| Compound | Theory | Remark | Surface migration energy by the hopping mechanism, easiest direction [eV] |
|---|---|---|---|
| one W adatom on 0.25 ML Cl/Cu(100) | DFT-PBEsol | not checked against measurements; the adatom is metastable, as it's lower once it enters or rearranges the surface; it may sink or react before it hops; functionals disagree on its spin; the added element's arrangement is assumed | 0.589 |